Calculations on the Vac<sub>In</sub>[0] defect (site 1 of 2) in orthorhombic In<sub>3</sub>GaN<sub>2</sub>As<sub>2</sub> in Amm2 (32-atom simulation cell) with DFT (r2SCAN) (remark: doubtful: the result may have an error that comes from the set-up or the analysis) yield an avg. 1NN radial relaxation around the defect (+ outward, − inward) of 0.182 Å.
Calculations on a neutral Mo vacancy (VMo) (next to 3 S and 3 Se) in Mo3ReS4Se4 in Imm2, #44 (24-atom simulation cell) with r²SCAN+rVV10 yield an avg. 1NN radial relaxation around the defect (+ outward, − inward) of 0.033 Å and a maximum change in position of a host atom of 0.431 Å.